DFT results

When RhBaSeO6 (P312) is calculated with PBEsol, the electron spin polarization in an energy window around EF is -74.77 % and the maximum atom-resolved spin moment is 0.533 μB.
When FeBaGeO6 (P312) is calculated with r2SCAN, the electron spin polarization in an energy window around EF is 76.29 % and the maximum atom-resolved spin moment is 2.396 μB.
We ran PBEsol on Eu2Zn7Al (P-4m2) (+2% uniaxial strain along [110]) and found that its electron spin polarization in an energy window around EF is 57.33 %, its maximum atom-resolved spin moment is 6.736 μB and its σ_uniaxial (tensile > 0) is 1.212 GPa.
When Co3Ge (Cmcm) (FM) is calculated with PBEsol, the electron spin polarization in an energy window around EF is -27.06 % and the maximum atom-resolved spin moment is 1.568 μB.
When GaFe2Mn4Ge (Pmmm) is calculated with vdW-DF-cx, the electron spin polarization in an energy window around EF is 20.83 % and the maximum atom-resolved spin moment is 1.951 μB.
As measured, unstrained FeGe2 (I4/mcm) has an ordered moment of 1 μB (for Fe, 4.2 K, approximate). We ran PBEsol on iron digermanide (FeGe2) (I4/mcm) (under uniaxial strain of +2% in the [100] direction) and found that its electron spin polarization in an energy window around EF is -21.21 %, its maximum atom-resolved spin moment is 1.212 μB, its energy relative to the unstrained structure is 4.602 meV per atom and its σ_uniaxial (tensile > 0) is 5.377 GPa.
When RhLa2CaO6 (R-3) (-0.75% equibiaxial strain in (0001)) is calculated with PBEsol, the electron spin polarization in an energy window around EF is -84.02 %, the maximum atom-resolved spin moment is 0.539 μB, the energy relative to the unstrained structure is 1.184 meV per atom and the mean biaxial stress (tension positive) is -1.944 GPa.
When Bi2NiMn6 (P-62m) is calculated with HSE03 (remark: doubtful), the electron spin polarization in an energy window around EF is 20.59 %.
We ran HSE06 on NiMn3Y2Si4 (P-4m2) (remark: doubtful) and found that its electron spin polarization in an energy window around EF is -17.25 %.
When Fe3Ni (P4/mmm) is calculated with PBEsol, the electron spin polarization in an energy window around EF is -56.00 %, the Voigt–Reuss–Hill shear modulus is 67.29 GPa, the modulus of elasticity (Hill average) is 181.7 GPa, the maximum atom-resolved spin moment is 2.585 μB, the energy difference ΔE with respect to the R-3m phase is 13.22 meV per atom and the νH is 0.350.
We ran HSE06 on PtCo3Fe (P21/m) (at 12 gigapascals) (remark: doubtful) and found that its electron spin polarization in an energy window around EF is -34.61 %.
When AlFe4Hf5 (P4/mmm) is calculated with LDA (remark: doubtful), the electron spin polarization in an energy window around EF is 18.90 %.